DFT results

At the RPBE//rev-vdW-DF2 level, the TiI2/TiSi(210) adsorption system (Si-terminated surface, crystal axes chosen so that b < c < a) (remark: the same calculation in rev-vdW-DF2 missed its lab check) shows a formation energy (against Ti(s), HI(g) and H2(g)) of -3.19 eV.
At the ωB97X-D3(BJ) level, the transition state of the gas-phase protolysis MoO2Br2 + (CH3)3CNH2 → MoO2((CH3)3CNH)Br + HBr (singlet PES) shows a H-Br distance (forming bond) of 1.62 Å and a H-Br Mayer bond order (forming bond) of 0.69.
At the RPBE-D3//r2SCAN+rVV10 level, C2H4 adsorbed on H-terminated 4H-SiC(0001), with one H on each top Si atom (associative (non-dissociative) adsorption at 1.02 nm⁻²) (remark: not checked against measurements) shows an adsorption energy (negative if bound) of -0.15 eV.
At the transition-state theory on rev-vdW-DF2//r2SCAN+rVV10 level, MoOF4 adsorbed on a full inhibitor layer of acetylacetone (enol) (bound by Hacac → C5H7O2* + ½ H2; 3.3 per nm²) on pristine Mo(110) (1.54 nm² of surface per supercell) (remark: not checked against measurements; each molecule is taken to wait as the bound ion; the adsorbed precursor is ionized, so this holds only at about one per cell; with estimated vibrations) shows a Arrhenius activation energy of molecular desorption (400 °C) of 0.95 eV, a log10 of the rate constant of molecular desorption in s⁻¹ (250 °C) of 6.7, a log10 of the rate constant of molecular desorption in s⁻¹ (400 °C) of 8.8 and a log10 of the rate constant of molecular desorption in s⁻¹ (550 °C) of 10.1.
According to LAK on r2SCAN geometries, an O atom (bonded to 1 In and 3 Zn; 3.51 Å from the defect) (the higher in coupling of 2 such) at an O vacancy (charge +2; the missing O was bonded to 2 In and 2 Zn; nearest metals Zn at 1.8 Å, Zn at 2.4 Å, In at 2.6 Å, Zn at 2.6 Å and In at 2.7 Å) in amorphous In-Zn oxide (In:Zn = 1:3) (remark: such values missed their lab check; a learned potential made the glass) has a quadrupole coupling C_Q of ¹⁷O of -1.87 MHz.
At the RPBE-D3//r2SCAN+rVV10 level, InMe3 adsorbed on fluorinated wurtzite ZnO(10-10), with 11.9 F per nm² (associative (non-dissociative) adsorption at 0.75 nm⁻²) (remark: not checked against measurements; partly dissociated, with a bond stretched by over 18%; the surface is metastable, as it has a lower form; at best metastable, as a reacted form is lower in r2SCAN+rVV10; a bond of the surface opens) shows an adsorption energy (negative if bound) of -1.19 eV.
At the transition-state theory on r2SCAN-D4//PBE0-D3(BJ) level, the gas-phase reaction RuF6 + NH3 → RuF5(NH2) + HF (remark: not checked against measurements; the functionals disagree widely; the reactants first form a complex; the barrier from the reactants' complex may be much higher) shows a log10 of the rate per molecule in s⁻¹ under 100 Pa of the co-reactant (200 °C) of 1.1, a log10 of the rate per molecule in s⁻¹ under 100 Pa of the co-reactant (300 °C) of 1.6 and a log10 of the rate per molecule in s⁻¹ under 100 Pa of the co-reactant (400 °C) of 2.0.
At the DD-PBE0 on HSE06 geometries level, a vacancy of Ga next to a vacancy of N in wurtzite GaN (P63mc) (charge -1, spin 1/2, about C1 symmetry, nucleus: Ga with 4 N at 1.85 to 1.98 Å, 3.87 Å from the atom with the most spin) shows a quadrupole coupling eQVzz/h of ⁶⁹Ga of -27.9 MHz and a net spin on the atom (in its Voronoi cell) of -0.001 electrons.